DFT results

| compound | space group | system | method | remark | result |
|---|---|---|---|---|---|
| AlGaSe₃ | Cmc2₁, No. 36 | - | HSE06+D3(BJ) | - | calculated bandgap 1.8 eV |
| In₂NTi₂ | R3̄m, No. 166 | (101̄1) face, 5.4 Å slab | PBEsol | - | surface energy per unit area 1.7 J/m^2 |
| Al₁₀Co₄TaTi | C2/m, No. 12 | - | PBEsol | doubtful: the cell and its end members may not have kept one structure | energy of mixing ΔE_mix (reference states: TiCo₂Al₅ and TaCo₂Al₅, both in space group P2/m) 0.146 meV/atom |
| Mo₂Nb₂S₃Se₅ | Cm, No. 8 | nanosheet, 2 layers thick | rVV10 | - | D(E) averaged from about 0.2 eV below to about 0.2 eV above EF 0.415 states/eV per atom |
| Po₃Ra | P4/mbm, No. 127 | - | r2SCAN | - | electron effective mass m* 0.20 m_e |
| HfNSc | P3m1, No. 156 | (112̄0) face, 6.4 Å slab | rMS-RPBEl | - | WF 3.0 eV |
| CFe₂Ge₂ScY | Cm, No. 8 | neutral Y self-interstitial (Yᵢ), calculated in a cell of 28 atoms | HSE06 | - | D(E) averaged from about 0.4 eV below to about 0.4 eV above EF 0.340 states/eV per atom |
| Bi₂Sb₂Se₃Te₃ | P2/m, No. 10 | nanosheet, 1-layer | HISS+SOC | - | calculated bandgap 0.6 eV |